Calculated properties

Calculations on a surface Ta atom (bonded to 10 Ta, and to 2 F and S of the adsorbate; 0.1 Å above the adsorbate-free surface's top heavy atom) beside reacted SF6 (split into FS (on Ta) and 5 × F (on Ta)) on bare Ta(110) surface (adsorption density 0.81 nm⁻²) with r2SCAN ΔSCF on r2SCAN+rVV10 geometries (remark: its lab check passed, but had no case like this; other products may be lower) yield a BE(Ta 4f7/2) relative to the Fermi edge with single-line experimental calibration of 22.75 eV, a Ta 4f7/2 chemical shift referenced to the substrate's own Ta 4f7/2 line of 1.18 eV, an initial-state contribution to the Ta 4f7/2 core-level shift relative to the substrate peak of 1.32 eV and a final-state (screening) contribution to the Ta 4f7/2 binding energy shift from the substrate line of -0.14 eV.
Calculations on a surface Ta atom (bonded to 3 N, and to O of the adsorbate; level with the adsorbate-free surface's top heavy atom; one of 6 alike) beside reacted RuO4 (split into Ru (on Ta) and 4 × O (on Ta)) on bare θ-TaN(0001), ending in Ta (adsorption density 1.12 nm⁻²) with PBEsol ΔSCF on r2SCAN+rVV10 geometries (remark: its lab check passed, but had no case like this; the surface is metastable, as it has a lower form; its calibration, in a metal, may not carry over; other products may be lower) yield a BE(Ta 4f7/2) relative to the Fermi edge with single-line experimental calibration of 22.95 eV.